Computed values

crystal & space group & method & incompressibility [GPa] \\
\hline
Ba$_3$Ca$_2$Ge$_2$N$_6$ & C2/m & r²SCAN & 80 \\
CdZnGe$_2$As$_4$ & I$\bar{4}$ & r2SCAN+rVV10 & 68 \\
MnAg2 & P4/nmm & r²SCAN & 96 \\
Mg$_2$MnF$_6$ & P$\bar{3}$1m & r2SCAN+U & 95 \\